Calculated properties

Calculations on TlPb2Ta3O10 [P4/mmm] with r²SCAN (remark: or more) yield an electron mass in the heaviest direction of 50 mₑ.
Calculations on LaInOI2 [P4/nmm] with r²SCAN (remark: or more) yield an electron mass in the heaviest direction of 50 mₑ and a hole mass in the heaviest direction of 50 mₑ.